Formula; Symmetry; System; Functional; Remark; Result
ZrHfO4; Pc; Au at the Hf position (Au_Hf), polar orthorhombic phase, Hf and Zr in alternate (001) planes, charge -2, spin 1/2, about C1 symmetry, nucleus: Zr with 7 O at 2.05 to 2.23 Å, 3.44 Å from the atom with the most spin; HSE06; not checked against measurements; "quadrupole coupling eQVzz/h of ⁹¹Zr -21.3 MHz; field-gradient asymmetry η 0.48"
In2O3 in the amorphous state; -; "O atom (bonded to 4 In; 3.43 Å from the defect) at an O vacancy with one H 3.8 Å away (charge -1; as H on metal; the missing O was bonded to 3 In; the metals nearest to the vacant site are In at 1.8 Å, In at 1.9 Å, In at 2.2 Å, In at 3.5 Å and In at 3.5 Å)"; HSE06 on r²SCAN geometries; "such values missed their lab check; a learned potential made the glass; it may ionize in a larger cell; metals trap two of the electrons, and in HSE06 such forms are almost never as stable as charge +1"; quadrupole coupling C_Q of ¹⁷O 2.07 MHz
amorphous In-Ga-O with In:Ga = 3:1; -; In atom (bonded to 5 O at 2.06 to 2.32 Å), pristine, quenched model 6; r2SCAN; "such values missed their lab check, which had only other elements; a learned potential made the glass"; "quadrupole coupling C_Q of ¹¹⁵In 133 MHz; field-gradient asymmetry η 0.15"
4H-SiC; P63mc; vanadium (V, which isn't a vacancy) on Si's site next to interstitial C, 4H polytype, charge +1, spin 1, on the quasi-cubic site of Si, about C3v symmetry, nucleus: C with 1 C at 1.32 Å and 3 Si at 1.92 Å, 3.07 Å from the atom with the most spin; r²SCAN on HSE06 geometries; "the ground state is unsure; in a test radical the isotropic part was over 25% off the all-electron value"; "isotropic ¹³C hyperfine coupling a -1.38 MHz; axial ¹³C hyperfine coupling b (A∥ = a + 2b) -1.90 MHz"
SiH3Cl adsorbed on Co/Si-terminated CoSi(100) precovered with 4.3 PF3 per nm²; -; 1.17 nm² cell; optB88-vdW//rev-vdW-DF2; "a rough estimate, and no saddle; the path's top lies elsewhere"; energy to press the molecule through the layer, relative to the gas 0.29 eV
a single Na adatom on monolayer WS2; -; -; rev-vdW-DF2; the same calculation in r2SCAN+rVV10 missed its lab check on metal adatoms; adsorption energy from the free atom (negative if bound) -0.869 eV
Al3Hf; I4/mmm; free-standing 1.05 nm diameter [100] nanowire, D022 structure, 20 atoms per repeat, as Al15Hf5, 300 K, current along the wire; RPBE on rescaled r²SCAN geometries; "not checked against measurements; partly reconstructed from the ideal cut"; "ballistic conductance 7.22 G₀; ballistic conductance per cross-sectional area 0.628 ×10¹⁵ S/m²; ratio to the bulk's ballistic conductance per area 1.23; ratio to the bulk's conductivity (at the same constant relaxation time) 0.816"
cyclic C(C)CHCHCHCH adsorbed on the Si-terminated HfSi(210) surface (lattice parameters b < c < a); -; -; optB88-vdW//rev-vdW-DF2; the same calculation in rev-vdW-DF2 missed its lab check; formation energy (against CH4(g) and H2(g)) 6.45 eV
monoclinic HfO2; P21/c; Lu–Lu complex (Lu_Hf–Lu_Hf), total magnetic moment 1 μB for q = -1 and 0 μB for q = -2, metastable configuration at q = -1; HSE06; "one charge is never the lowest (negative U); the pair isn't bound at some charges"; "mass-weighted displacement ΔQ between the charge states (-1/-2) 3.40 amu^½ Å; largest displacement of an atom between the charge states (-1/-2) 0.16 Å"
Ga2O3 in the amorphous state; -; O atom (bonded to 3 Ga at 1.81 to 1.95 Å), pristine, quenched model 7; r2SCAN; "such values missed their lab check; a learned potential made the glass"; "quadrupole coupling C_Q of ¹⁷O 5.88 MHz; field-gradient asymmetry η 0.69"
rutile GeO2; P42/mnm; Tc on Ge's site, charge -1, spin 1, about D2h symmetry, nucleus: O with 3 Ge at 1.87 to 1.92 Å, 3.94 Å from the atom with the most spin, mean of 8 alike; HSE06; -; "isotropic ¹⁷O hyperfine coupling a -1.30 MHz; axial ¹⁷O hyperfine coupling b (A∥ = a + 2b) -0.26 MHz; quadrupole coupling eQVzz/h of ¹⁷O 7.97 MHz; field-gradient asymmetry η 0.05; net spin on the atom (in its Voronoi cell) 0.002 electrons; net p spin on the atom (in its PAW sphere) 0.001 electrons"
clean NiSi(010) surface (indexed in Pnma with b as the shortest axis); -; "surface Si atom (bonded to 4 Ni and Si, and to Pt of the adsorbate; 0.1 Å above the adsorbate-free surface's top heavy atom) beside reacted Pt(MeCp)Me3 (split into C2H6Pt (on Ni and Si), C6H7 (on Ni and Si) and CH3 (on Si)), areal coverage of 0.89 per square nanometer"; r²SCAN ΔSCF on r²SCAN+rVV10 geometries; "its lab check passed, but had no case like this; the thin slab distorts; the surface is metastable, as it has a lower form; other products may be lower"; "core-level Si 2p3/2 binding energy (from the Fermi level, calibrated to one measured line) 98.97 eV; core-level Si 2p3/2 binding-energy shift (relative to the substrate's own line) -0.59 eV; initial-state part of the Si 2p3/2 shift (relative to the substrate's own line) -0.58 eV; final-state (screening) part of the Si 2p3/2 shift (relative to the substrate's own line) -0.01 eV"
amorphous In-Ga-Zn oxide (In:Ga:Zn = 1:1:2); -; "Ga atom (neighbours O at 1.83, 1.84 and 1.85 Å; H at 1.63 Å; nearest metal Ga at 3.07 Å; 1.63 Å from the defect) at an O vacancy holding one H (charge +1; as H on metal; the missing O was bonded to 1 In, 1 Ga and 2 Zn; nearest metals Ga at 1.8 Å, Zn at 2.2 Å, In at 2.5 Å, Zn at 2.9 Å and Ga at 3.2 Å)"; LAK on r²SCAN geometries; "such values missed their lab check; a learned potential made the glass"; "quadrupole coupling C_Q of ⁷¹Ga 10.8 MHz; field-gradient asymmetry η 0.81"
6-cation-layer rutile (P42/mnm) SnO2(100) slab in vacuum; -; 2×1 supercell, 3 HF adsorbed on each surface per 30 Å² cell; r²SCAN+rVV10; not checked against measurements; mean Bader charge of OH bound to 2 cations (at the surface) -0.60 e
the gas-phase abstraction Ru(cymene)(tmm) + F → Ru(cyclo[C(CH(CH3)2)CHCHC(CH2)CHCH])(tmm) + HF; -; cymene: p-cymene, tmm: trimethylenemethane; ωB97M-V//ωB97X-D3(BJ); -; "Eckart tunneling factor at the highest transition state (100 °C) 1; Eckart tunneling factor at the highest transition state (200 °C) 1; Eckart tunneling factor at the highest transition state (300 °C) 1; Eckart tunneling factor at the highest transition state (400 °C) 1"
antipolar Pbca-ZrO2 with 6.25% of the host cations replaced by scandium and 6.25% by vanadium; -; no applied stress, one SQS realization with cell contents Zr28Sc2V2O64; HSE06 on r²SCAN+rVV10 geometries; not checked against measurements; computed band gap (counting any defect levels) 3.2 eV
unmodified ZrO2(001) in the monoclinic phase; -; ordered monolayer of the thiol C10H5F17S (R-SH → RS* + H*, R = 1H,1H,2H,2H-perfluorodecyl, H* on a surface anion); optB88-vdW on rev-vdW-DF2 geometries; "not checked against measurements; the surface may rebuild to a lower form; a small difference, which magnifies errors; at one density or more, includes a rearrangement of the surface"; "reaction energy per added molecule (on going from 1.86 to 2.48 per nm², negative if favourable) -2.7 eV; reaction energy per added molecule (on going from 2.48 to 3.73 per nm², negative if favourable) -2.4 eV"
intermediate of the gas-phase oxidative addition Ru(chd)(CO)2 + PH3 → RuH(PH2)(chd)(CO)2; -; "singlet, with both the old and the new bonds; chd: 1,3-cyclohexadiene"; ωB97M-V//ωB97X-D3(BJ); not checked against measurements; enthalpy at 298 K relative to the separated reactants -66.6 kJ/mol
Si(100)-(2×1), with one NH2 and one H on each dimer, and every NH2 on the same side of the row; -; "N atom (in N2, which has no bond to the surface; bonded to N; one of 2 alike) of reacted N2O (split into N2 (with no bond to the surface) and O (on Si)), coverage 0.85 per nm²"; r²SCAN ΔSCF on r²SCAN+rVV10 geometries; "not checked against measurements; other products may be lower"; initial-state part of the N 1s shift (relative to N bonded to N in gaseous N2O) 0.17 eV
gas-phase dissociative electron attachment e⁻ + WCl5(OSiMe3) → WCl5⁻ + OSiMe3; -; -; ωB97M-V//ωB97X-D3(BJ); "not checked against measurements; far from the other functionals"; thermochemical threshold energy at 0 K -0.22 eV
SiO2 on Si0.5Ge0.5(001) strained to Si; -; Si dangling bond (backed by two Si and one Ge, a centre of the Pb family) near the interface, 0.9 Å into the Si0.5Ge0.5 from interface 1, total charge 0, reaction: Si• + HCl → Si-Cl + H; HSE06; "one path at one site in one model; a route with other bond changes is lower; the released atom ends up bonded, not free; the products have a lower arrangement; not checked against measurements"; reverse barrier 0.99 eV
amorphous In-Zn oxide (In:Zn = 1:2); -; "O atom (bonded to 1 In and 3 Zn; 1.90 Å from the defect) at interstitial H (charge -1; as a hydroxyl; nearest metals Zn at 2.4 Å, Zn at 2.5 Å, Zn at 2.5 Å, Zn at 2.5 Å and In at 3.1 Å)"; HSE06 on r²SCAN geometries; "such values missed their lab check; a learned potential made the glass; it may ionize in a larger cell; metals trap two of the electrons, and in HSE06 such forms are almost never as stable as charge +1; includes a lasting rearrangement of the glass"; quadrupole coupling C_Q of ¹⁷O 3.53 MHz
shorted capacitor of wurtzite Al0.67Sc0.33N (0001) on Pt(111) and under W-ended WN(0001); -; 8 cation planes thick, ordered alloy with zigzag chains of the rarer cation, fcc Pt and NiAs-type WN strained to fit the film, abrupt single-domain model, polarized toward the top interface, planes counted from the interface that the polarization points away from; r²SCAN+rVV10; not checked against measurements; "out-of-plane polar cation-anion offset in cation plane 1 0.42 Å; out-of-plane polar cation-anion offset in cation plane 2 0.50 Å; out-of-plane polar cation-anion offset in cation plane 3 0.49 Å; out-of-plane polar cation-anion offset in cation plane 4 0.49 Å; out-of-plane polar cation-anion offset in cation plane 5 0.49 Å; out-of-plane polar cation-anion offset in cation plane 6 0.49 Å"
F on O's site in amorphous In-Ga-Zn oxide (In:Ga:Zn = 5:1:3); -; at an O site originally bonded to Zn at 1.91 Å, Zn at 1.98 Å, In at 2.29 Å, In at 2.50 Å; DD-PBE0; "a learned potential made the glass; not checked against measurements; one site in one model; includes a lasting rearrangement of the glass"; Fermi level, counted upwards from the conduction band minimum, at which the ion takes two electrons and parts into a neutral O vacancy and a distant ion (charge +1) 1.05 eV
Cl-terminated Si0.5Ge0.5(100)-(2×1) (one Cl per dimer atom); -; "C atom (in C2H5; bonded to 2 H and C, and to Si of the surface) of reacted AlEt3 (split into C4H10AlCl (with Cl from the slab, with no bond to the surface) and C2H5 (on Si)), areal coverage of 0.82 per square nanometer"; PBEsol ΔSCF on r²SCAN+rVV10 geometries; "not checked against measurements; one random arrangement of the alloy; other products may be lower"; core-level C 1s binding-energy shift (relative to C bonded to 2 H, C and Al in gaseous AlEt3) -0.18 eV
Ti5Si3; P63/mcm; interstitial N (N_i) diffusion, ∥ [001] (fastest axis), P_N2 = 1 bar, hypothetical dilute solid solution with no compound formed; RPBE + harmonic transition-state theory on rescaled r²SCAN geometries and vibrations; "not checked against measurements; beyond the dilute limit, so only a formal value"; "log10 of the permeability in atoms/(m s) (100 °C) 21.3; log10 of the permeability in atoms/(m s) (400 °C) 19.5; log10 of the permeability in atoms/(m s) (800 °C) 18.8"
wurtzite GaN; -; Na at an interstitial site (Na_i), q = +1; HSE06; -; "distance from Na to N (the 3 nearest N) 2.12 Å; stretching force constant between Na and N (the 3 nearest N) 6.0 eV/Å²; distance from Na to Ga (the 3 nearest Ga) 2.27 Å; stretching force constant between Na and Ga (the 3 nearest Ga) 7.8 eV/Å²; distance from Na to N (the 4th to 6th nearest N) 2.40 Å; stretching force constant between Na and N (the 4th to 6th nearest N) 1.0 eV/Å²"
a-In–Ga–Zn–O with cation ratio In:Ga:Zn = 2:3:1; -; O atom (bonded to 2 In and 1 Ga at 1.86 to 2.09 Å), pristine, quenched model 5; HSE06 on r²SCAN geometries; "such values missed their lab check; a learned potential made the glass"; quadrupole coupling C_Q of ¹⁷O 6.08 MHz
the aqueous cleavage of the Si-N bond of Si(CH2SiH3)(OH)2-NHSiH3 (a cluster model of SiCN) by H2PO4⁻; -; 3 further explicit waters, etchant at 1 mol/L, associative path; PBE0-D3(BJ)/SMD//B3LYP-D4; "this method missed its lab check; ωB97M-V's Si-N barriers are far below those from measured etch rates"; "Gibbs energy barrier at 25 °C (largest rise from the reactants or any minimum reached first) 58.5 kJ/mol; log10 of the Eyring rate per bond in s⁻¹ (25 °C, 1 mol/L of etchant) 2.5"
BAs; F-43m; C on As's site at the coherent twin boundary on (111), rotational twin, -1 charge state, energy zero at its bulk site on the lower-energy side of the polar interface; r²SCAN (VASP); "not checked against measurements; uncertain by about 0.005 eV from the potential step across the fault"; "site energy (1.1 Å from the fault's middle towards the cation face, in hexagonal stacking) 0.112 eV; site energy (1.7 Å from the fault's middle towards the anion face, in cubic stacking) 0.035 eV; site energy (3.8 Å from the fault's middle towards the cation face, in cubic stacking) 0.015 eV; site energy (4.5 Å from the fault's middle towards the anion face, in cubic stacking) 0.028 eV; site energy (6.6 Å from the fault's middle towards the cation face, in cubic stacking) 0.003 eV"
wurtzite AlN; P63mc; Ge on Al's site next to O on N's site, charge -1, spin 1/2, about C1 symmetry, nucleus: Al with 4 N at 1.88 to 1.90 Å, 5.15 Å from the atom with the most spin; DD-PBE0 on HSE06 geometries; this charge is never the stable one; "quadrupole coupling eQVzz/h of ²⁷Al 2.11 MHz; net spin on the atom (in its Voronoi cell) 0.007 electrons"
(110) surface of copper, initially bare, with 11.2 sulfur atoms added per square nanometer; -; recoil ejection of S from the surface, outermost S atom with 4 S-Cu bonds to the surface, recoil along the outward surface normal, 0.72 nm² cell, 0 K; PBEsol on r²SCAN geometries; the same calculation in r2SCAN missed its lab check on differences between elements' cohesive energies; frozen-atom removal energy (to take neutral S far away with every atom frozen) 5.92 eV